Calculated properties

Task: estimate the r2SCAN+rVV10 result for Hf5C4N (space group R-3m) (+3.6% biaxial strain in the (0001) plane).
Answer: density of states N(E) averaged over approximately EF ± 0.2 eV 0.133 states/eV per atom

Q: What does SCAN give for Nb4C2PS (space group P-6m2) (+1.2% biaxial strain in the (0001) plane)?
A: The density of states N(E) averaged over approximately EF ± 0.2 eV is 0.378 states/eV per atom.